{"compound": "tetragonal Pb2ZrTiO6", "space_group": "P4mm", "method": "DFT (PBE)", "atomic volume [A^3/atom]": 14}